Simulation summary

hexagonal C1 N3 Ta4 (P-6m2) / r²SCAN / formation energy -1.09 eV per atom